Computed values

interstitial Zn near the interface of amorphous SiO2 on amorphous InGaZnO4 (model 2), 0.7 Å into the amorphous SiO2 from interface 1, bonded to 4 O at charge +2, bonded to 4 O at charge 0; r2SCAN (remark: one site in one model; includes a wider rearrangement of the stack; the same calculation in HSE06 missed its lab check); effective electron correlation energy, U_eff, of the defect in charge state +1 -1.37 eV
short-circuited Ir(111)/Hf0.5Zr0.5O2(111)/Ir(111) capacitor with the film in the ferroelectric Pca2_1 phase, 6 cation planes thick, ordered alloy, fcc Ir strained to fit the film, abrupt single-domain model, polarization counted from cubic fluorite, with 1/2 O added and 1/2 H added for each outermost cation at its top interface, polarized toward the top interface; LDA on r2SCAN+rVV10 geometries (remark: the same calculation in HSE06 missed its lab check); electron Schottky barrier height with polarization pointing away from the interface 1.87 eV; electron SBH at the interface on the head side of the polarization vector 2.48 eV; Schottky barrier for holes Φ_Bp (P away from the contact) 2.11 eV; hole Schottky barrier height with polarization pointing toward the interface 1.49 eV
amorphous indium-gallium oxide (1:1 In:Ga), O atom (bonded to 2 In and 1 Ga; 3.88 Å from the defect) at interstitial H (charge -1; as a hydroxyl; nearest metals Ga at 2.6 Å, In at 2.6 Å, In at 2.6 Å, Ga at 3.1 Å and In at 3.2 Å); r2SCAN (remark: not checked against measurements; a learned potential made the glass; it may ionize in a larger cell; metals trap two of the electrons, and in HSE06 such forms are almost never as stable as charge +1; includes a lasting rearrangement of the glass; without the cell's charged background, about 0.2 eV higher per unit of positive charge; with the core hole its sign may differ); initial-state O 1s core-level shift (CLS) from the mean O binding energy in the defect-free film -0.36 eV; initial-state chemical shift of the O 1s XPS binding energy from the same atom's defect-free value -0.08 eV
zircon (ZrSiO4), pair made of a H interstitial and a H interstitial, charge +1, spin 1/2, about C1 symmetry, nucleus: Si with 4 O at 1.60 to 1.69 Å, 3.87 Å from the atom with the most spin; PBEsol on HSE06 geometries (remark: this charge is never the stable one); integrated spin magnetization in the atom's Voronoi volume 0.001 electrons
reaction NiCp(NO)* → Ni(cyclo[CCHCHCHCH])(NO)* + H* on Ni-terminated δ-Ni2Si(100) (axes b < a < c) precovered with 3.8 Cl per nm², 1.05 nm² cell; r2SCAN+rVV10//rev-vdW-DF2 (remark: the same calculation in rev-vdW-DF2 missed its lab check on clean surfaces' barriers; the layer rearranges into a higher form than its reference, and a lower one may exist; an adsorbate's ring lies on the surface, and has nearly left its metal; no saddle was found on the path); E_a along the proposed path (from the adsorbed reactant) 1.48 eV
amorphous Al2O3 with a surface OH density of 7.2 nm⁻², surface O atom (bonded to 2 Al; 2.7 Å below the adsorbate-free surface's top heavy atom) beside reacted OH (turned into H2O (with H from the slab, on Al)), coverage 0.90 per nm²; r2SCAN on r2SCAN+rVV10 geometries (remark: one small patch, and a learned potential made the glass; the surface is metastable, as it has a lower form; other products may be lower; less sure, as electrons probably drifted into a level that the hole pulls down); net Bader charge of the core-ionized oxygen atom, core-hole charge included -0.89 e; local spin moment of O in the presence of the core hole 0.06 μB
a regular O atom (as a self-trapping site) near the interface of amorphous HfO2 on amorphous InGaZn4O7, 3.7 Å into the amorphous HfO2 from interface 1, at a site bonded to 2 Hf; HISS (remark: one site in one model; a metastable level in HSE06; the same calculation in HSE06 missed its lab check); (+2/+1) charge transition level above the VBM of amorphous InGaZn4O7 1.64 eV; (+1/0) charge transition level above the VBM of amorphous InGaZn4O7 1.63 eV
O out-diffusion at the Ru(10-11) surface, the most weakly bound atom of an adsorbed layer of 15.1 O atoms/nm² (10 per cell), with the others left on the surface, from its most stable site 2.15 to 4.3 Å deep to that up to 2.15 Å deep; rev-vdW-DF2 (remark: not checked against measurements); overall energy barrier without zero-point correction 1.07 eV; barrier zero-point correction ΔZPE -0.04 eV; rate prefactor ν at 300 °C 9.6e+12 s⁻¹
VCl4 + H2O2 → V(OOH)Cl3 + HCl (gas-phase protonolysis); ωB97M-V//ωB97X-D3(BJ) (remark: this method missed its lab check on activation energies); enthalpy of the doublet transition state relative to the separated reactants at 298 K 19.7 kJ mol⁻¹
oxidative attack of H2SO5 in water on the Si–Si bond of SiHF-Si at a (100)-type edge of the hydrogen-terminated Si10 cage model of silicon, 3 further explicit waters, etchant at 1 mol/L, its parts already together, multistep oxidation; LC-ωPBE-D3(BJ)/SMD//B3LYP-D4 (remark: this method missed its lab check; the change with temperature is unreliable); base-10 logarithm of the per-bond Eyring rate in s⁻¹ at 80 °C and a pre-associated etchant concentration of 1 mol L⁻¹ -4.4; base-10 logarithm of the per-bond Eyring rate in s⁻¹ at 130 °C and a pre-associated etchant concentration of 1 mol L⁻¹ -3.5
F diffusion along the Σ9 (221)[1-10] symmetric tilt grain boundary in fcc Ir; PBEsol (remark: the same calculation in r2SCAN missed its lab check); diffusion barrier of the F_IrV_Ir pair along [1-10] 1.80 eV; diffusion barrier of the F_IrV_Ir pair along [11-4] 2.22 eV; E_m(F_i) along [1-10] 0.04 eV; E_m(F_i) along [11-4] 3.09 eV
initially bare GaN(10-10), after replacing 1.0 N per nm² by 3 F each, 0.99 nm² cell; r2SCAN+rVV10; VBM of the upper half of the slab vs. vacuum -7.20 eV; LUMO level of the upper half of the slab relative to vacuum -5.09 eV
W diffusion along the bcc-Mo Σ13 (431)[-111] symmetrical tilt grain boundary; r2SCAN (remark: this method missed its lab check); diffusion barrier of the W_MoV_Mo pair along [-111] 1.17 eV; diffusion barrier of the W_MoV_Mo pair along [2-57] 1.17 eV; migration energy of the W interstitial or interstitialcy along [-111] 1.29 eV; migration energy of the W interstitial or interstitialcy along [2-57] 1.29 eV
ZB GaN containing 25% magnesium and 25% germanium (cation basis), stress-free, one quasi-random Ga24Mg12Ge12N48 cell; r2SCAN+rVV10 (remark: not checked against measurements); ΔE vs. wurtzite (B4) 24.1 meV per formula unit
rearranged amorphous Si3N4 with F and NH, one impact of a neutral 25 eV H atom, incident along the normal, on a line that passes 1.77 Å from H 0.7 Å above the top and 1.30 Å from N at the top, slab at 0 K, depths below the host's highest atom, negative above it; r2SCAN molecular dynamics (remark: the total energy wasn't well conserved; one trajectory, not a mean; a learned potential made the glass); E_kin,proj(t = 0.1 fs) 25.02 eV; E_kin,proj(t = 1 fs) 25.01 eV; E_kin,proj(t = 2 fs) 24.94 eV; E_kin,proj(t = 2.9 fs) 24.52 eV; E_kin,proj(t = 3.8 fs) 23.45 eV; E_kin,proj(t = 4.8 fs) 20.42 eV
Mg-Hf co-doped h-BN-like GaN (8.33% Mg, 8.33% Hf of cation sites), constrained to be planar, clamped to the wurtzite phase's (0001) plane at 0% biaxial strain, one quasi-random Ga40Mg4Hf4N48 cell; r2SCAN+rVV10 (remark: not checked against measurements); energy difference from the wurtzite film, E − E_film(wurtzite) 439.2 meV per formula unit
Ir(CH2CHCH2)(CO)3 + N2O → IrO(CH2CHCH2)(CO)3 + N2 (O transfer, gas phase); PBE0-D3(BJ)//ωB97X-D3(BJ) (remark: the same calculation in ωB97M-V missed its lab check on activation energies; a far lower saddle may exist); singlet TS enthalpy at 298 K with respect to the isolated reactants (step 2 of 2) 27.2 kJ mol⁻¹
amorphous indium-gallium oxide (1:5 In:Ga), O atom (bonded to 3 Ga; 2.64 Å from the defect) at interstitial H (charge +1; as a hydroxyl; nearest metals Ga at 2.4 Å, Ga at 2.5 Å, Ga at 2.7 Å, Ga at 2.7 Å and In at 3.5 Å); HSE06 on r2SCAN geometries (remark: such values missed their lab check; a learned potential made the glass; includes a lasting rearrangement of the glass); ¹⁷O NMR quadrupolar coupling parameter C_Q 5.40 MHz
hydroxylated α-cristobalite SiO2(101) (single silanols, 4.9 OH/nm²), surface O atom (bonded to Si, and to Mn of the adsorbate; accepting an H bond from O; 0.4 Å below the adsorbate-free surface's top heavy atom) beside the adsorbed product of the step O-H* + MnCp2 → O-Mn(C5H5)* + CpH, coverage 0.61 per nm²; PBEsol ΔSCF on r2SCAN+rVV10 geometries (remark: its lab check passed, but had no case like this; the product may have lower forms); BE(O 1s) relative to E_vac of the surface prior to adsorption (single-line experimental calibration) 536.31 eV; O 1s binding energy shift relative to the substrate peak -1.63 eV
post-reaction complex of the ligand exchange MoF5 + TiCl4 → MoClF4 + TiCl3F in the gas phase, doublet; PBE0-D3(BJ)//ωB97X-D3(BJ) (remark: not checked against measurements); relative enthalpy at 298 K (vs. separated reactants) -52.8 kJ mol⁻¹
rhombohedral LaAlO3 (R-3c, #167), O vacancy, net spin 1 μB at charge +1 and 0 μB at charge 0; DD-r2SCAN + one-dimensional multiphonon theory with HSE06 coupling (remark: such values missed their lab check badly, and real capture can be far faster); electron capture cross section by direct multiphonon emission at 300 K for the defect in charge state +1 4.1e-15 cm²
reaction MoI4(gas) + 12 SiH2Cl2(gas) ⟶ MoSi2(solid) + 8 SiHCl3(gas) + 2 SiI2(gas) + 8 H2(gas); ωB97M-V with measured sublimation enthalpies and rev-vdW-DF2's formation energy of the solid (remark: this method missed its lab check); reaction enthalpy at 298 K -2.10 eV
Al3Sc (Pm-3m, #221), free-standing 3.07 nm thick (111) film, 13 atomic layers, with 3.5 O atoms/nm² adsorbed in an ordered layer on the top face; RPBE on rescaled r2SCAN geometries; DOS at E_F per conductor atom 0.339 states/(eV atom)
amorphous In-Ga oxide (In:Ga = 1:2), In atom (bonded to 6 O; 3.28 Å from the defect) at interstitial H (charge -1; as a hydroxyl; nearest metals Ga at 2.4 Å, Ga at 2.5 Å, Ga at 2.7 Å, Ga at 2.8 Å and In at 3.2 Å); r2SCAN (remark: not checked against measurements; a learned potential made the glass; it may ionize in a larger cell; metals trap two of the electrons, and in HSE06 such forms are almost never as stable as charge +1; without the cell's charged background, about 0.2 eV higher per unit of positive charge; with the core hole its sign may differ); initial-state In 1s core-level shift (CLS) from the mean In binding energy in the defect-free film 0.28 eV; initial-state chemical shift of the In 1s XPS binding energy from the same atom's defect-free value 0.06 eV
Si–Si bond cleavage by water in the Si cluster model SiH2(SiH3)-SiH3 in the aqueous phase, no further explicit waters, etchant at 1 mol/L, direct path with no adduct; r2SCAN-D4/SMD//B3LYP-D4 (remark: this method missed its lab check); ΔG of the reactant complex vs. separated reactants (25 °C) 11.2 kJ mol⁻¹; Gibbs free energy of the TS relative to separated reactants, Si-O formation with Si-Si cleavage and H transfer, at 25 °C 175.7 kJ mol⁻¹; free energy of the product complex with respect to the isolated reactants at 25 °C -39.4 kJ mol⁻¹
process S(O)2(OH)(OOH) + SiH(OH)(SiH3)2 → H2SO4 + Si(OH)2(SiH3)2 in the aqueous phase, undissociated molecules at 1 mol/L in pure water, no explicit solvent; PBE0-D3(BJ)/SMD//B3LYP-D4 (remark: checked against only a few measurements); Gibbs free energy change for the reaction at 25 °C -445.1 kJ mol⁻¹
monoclinic ZrO2 (P21/c), Al on Zr's site next to Al on Zr's site, charge -1, spin 1/2, about C1 symmetry, nucleus: Zr with 7 O at 2.03 to 2.33 Å, 2.22 Å from the atom with the most spin; HSE06 (remark: this charge is never the stable one; the isotropic part is numerically unsure by about 3 MHz; the isotropic part lacks core polarization); ⁹¹Zr isotropic hyperfine coupling constant -0.61 MHz
gaseous BH2(NH2), name: aminoborane; binary-encounter-Bethe (BEB) theory on G0W0 levels//ωB97X-D3(BJ) (remark: not checked against measurements); total EI cross section (100 eV) 5.21 Å²; total EI cross section (200 eV) 4.12 Å²; total EI cross section (500 eV) 2.41 Å²; total EI cross section (1000 eV) 1.46 Å²
SiH3SiH2SiH2 adsorbed on Si-terminated CoSi2(111) precovered with 3.4 (EtCp) per nm², 1.49 nm² cell; rev-vdW-DF2 (remark: this method missed its lab check on clean surfaces; a pose with a barely broken bond is lower; an adsorbed state may be short-lived; the layer has a lower arrangement that the search missed; the clean surface was searched harder than the layer; the clean surface's cell may differ in width); coverage-induced change in adsorption energy from the clean surface (positive if weaker) 1.26 eV
subsurface interstitial B under the Al/Co-terminated CoAl(110) surface, 1.5 B atoms/nm², most stable site 2.15 to 4.3 Å deep; r2SCAN+rVV10 on rescaled rev-vdW-DF2 geometries (remark: the same calculation in rev-vdW-DF2 missed its lab check on pure metals; the slab may have a lower magnetic state; a whole plane shifted sideways, so it may depend on the slab's size); formation energy of absorbed B from gas-phase BH3 with 3/2 H2(g) as by-product (negative means exothermic) 2.01 eV; energy referenced to boron adsorbed on the surface 3.01 eV
GaAs(110) with one OH on each top Ga and one H on each top As, recoil ejection of H from the surface, kick along the outward normal to the H atom, which has 1 H-O bond to the surface and is outermost, 1.35 nm² cell at 0 K; r2SCAN; bond length d_H–O to the substrate before the impulse 0.97 Å; Bader charge on the kicked H atom before the kick 0.64 e; average QTAIM charge of the O atoms directly bonded to it before the impulse -1.27 e
SbCl2(thf)⁻/SbCl3(thf) DEA channel (gas phase, Cl atom loss, product anion as loosely associated fragments), thf: tetrahydrofuran; ωB97M-V//ωB97X-D3(BJ) (remark: not checked against measurements); thermochemical threshold at 0 K 1.54 eV